orthorhombic In4PtRhBa2 (#38) | r2SCAN | mean Bader charge (Ba): 1.21 e | mean Bader charge (Rh): -1.09 e | mean Bader charge (Pt): -1.39 e | mean Bader charge (In): 0.01 e
C13HF9N2 (P-1) | r2SCAN+rVV10 | mean Bader charge (C): 0.54 e | mean Bader charge (H): 0.53 e | mean Bader charge (N): -0.78 e | mean Bader charge (F): -0.66 e